Simulation summary

- SnPbO2 (space group P4/nmm), isolated sheet, 5 ML: PBE+D3(BJ) (remark: doubtful) IP 3.37 eV
- HfO2 (hafnia), (001) surface slab, approximately 8 Å thick, with Ge on the outermost Hf sites: HSE06@PBE IP 8.32 eV
- BiSbSeTe2 (space group R3m), sheet, 3 layers: optB88-vdW (remark: doubtful) IP 5.17 eV
- α-quartz silica (0001) surface, slab thickness = 9.2 Å: HSE06@PBE IP 9.77 eV; vs measured: SiO2 (amorphous): ionisation energy 9.4 eV
- Te2GeO6 (010) surface (space group P21/c), slab thickness = 6.9 Å: HSE06@PBE IP 7.39 eV
- ilmenite-type magnesium metasilicate (11-20) surface, slab thickness = 7.1 Å: optB88-vdW IP 7.07 eV
- Sc2O3 (scandia) (space group R-3c), (0001) surface plane, slab thickness = 9.6 Å: DFT (PBE) IP 8.03 eV
- ordered Ga0.5Al0.5N (11-20) surface (space group R3m), slab thickness = 7.9 Å: DFT (PBE) IP 5.59 eV
- Al2GaSbAs2 (100) surface (space group I-4m2), slab thickness = 4.2 Å: DFT (PBE) IP 5.09 eV
- rutile tin dioxide (100) surface, slab thickness = 11.9 Å: DFT-LDA IP 8.41 eV; vs measured: SnO2 (P42/mnm): ionisation energy 7.9 eV (valence band maximum relative to vacuum)
- LaTaO4 (space group Cmc21), (010) surface, 22.0 Å film: DFT (PBE) IP 6.06 eV
- BAs (boron arsenide) (space group P-6m2), isolated sheet, 1-layer: rev-vdW-DF2 IP 5.09 eV
- Sn4S5Se3 (space group Pm), sheet, 1 layer: DFT-LDA (remark: doubtful) IP 6.27 eV
- AlGaInN3 (11-20) surface (space group P3m1), slab thickness = 8.1 Å: DFT (PBEsol) IP 5.31 eV
- beta-indium monoselenide (space group P63/mmc), isolated sheet, 1-layer: PBEsol+D3 IP 5.99 eV
- HfY2O5 (001) surface (space group Cmcm), slab thickness = 16.3 Å: DFT (PBEsol) IP 4.40 eV